First-principles data

r²SCAN gives Al8Mo11ReN24 (space group Pmm2) a surface energy γ of the lowest-energy face in its most stable termination at the nitrogen-rich limit of 2.02 J/m². r²SCAN gives triclinic MoN8O24Sr15Ta8 (space group P1) a crystallographic density Dx of 6.73 g/cm^3, an energy above the convex hull of competing phases of 106 meV per atom and an atomization energy per atom of 6.27 eV atom⁻¹.